First-principles data

orthorhombic Nb-Co-Al compound NbCoAl(001) surface (Pnma), 10.9 Å thick layer
functional: HSE06
density of states within about 0.2 eV of the Fermi level: 0.501 states/eV per atom

monoclinic HfSbS<sub>4</sub> (C2/m)
functional: rev-vdW-DF2
density of states within about 0.2 eV of the Fermi level: 0.303 states/eV per atom

monoclinic Ta-Mo compound Ta<sub>4</sub>Mo<sub>3</sub>(100) surface (C2/m), 15.2 Å thick layer
functional: r2SCAN+rVV10
density of states within about 0.2 eV of the Fermi level: 0.734 states/eV per atom

hexagonal dichromium nitride
functional: HSE06
density of states within about 0.2 eV of the Fermi level: 0.604 states/eV per atom

cubic Nb-Mo compound NbMo<sub>3</sub>(110) surface (Fm-3m), 8.9 Å thick layer
functional: HSE12s
remark: doubtful
density of states within about 0.2 eV of the Fermi level: 0.615 states/eV per atom

rhombohedral Y<sub>3</sub>N<sub>2</sub> (yttrium nitride) (R-3m), (11-20) surface, 6.9 Å thick layer
functional: PBEsol
density of states within about 0.2 eV of the Fermi level: 0.638 states/eV per atom

Pd2 Si2 Tm1 (I4/mmm)
functional: PBEsol
density of states within about 0.2 eV of the Fermi level: 2.148 states/eV per atom
spin polarisation near the Fermi level: -73.89 %
largest spin moment on one atom: 1.399 μB

rhombohedral Ag-Cu compound AgCu<sub>8</sub>(0001) surface (R-3), 6.3 Å thick layer
functional: r²SCAN
density of states within about 0.2 eV of the Fermi level: 0.280 states/eV per atom

monoclinic Ti-Cu-Al compound Ti<sub>3</sub>Cu<sub>2</sub>Al<sub>4</sub>(010) surface (C2/m), 8.5 Å thick layer
functional: BEEF-vdW
density of states within about 0.2 eV of the Fermi level: 0.820 states/eV per atom

Au2SnBi2 (P21/m), (010) surface, 4.3 Å film
functional: r2SCAN+SOC
density of states within about 0.2 eV of the Fermi level: 0.272 states/eV per atom

Sc6Zr2Ag (P-62m), (10-10) surface, 7.3 Å film
functional: WC
density of states within about 0.2 eV of the Fermi level: 1.735 states/eV per atom

hexagonal GaSc<sub>4</sub>C<sub>2</sub>Sb(11-20) surface (P-6m2), 6.6 Å thick layer
functional: PBEsol
density of states within about 0.2 eV of the Fermi level: 0.281 states/eV per atom

CaNi2Ga2, (100) film, about 8 Å thick
functional: HISS
density of states within about 0.2 eV of the Fermi level: 0.427 states/eV per atom

tetragonal Sc<sub>3</sub>BC<sub>3</sub> (P4/mmm)
functional: PBEsol
density of states within about 0.2 eV of the Fermi level: 0.307 states/eV per atom

VSn2 (I4/mcm)
functional: HSEsol
density of states within about 0.2 eV of the Fermi level: 0.508 states/eV per atom

monoclinic Nb-W-Mo compound NbW<sub>4</sub>Mo(100) surface (C2/m), 15.5 Å thick layer
functional: r²SCAN
density of states within about 0.2 eV of the Fermi level: 0.539 states/eV per atom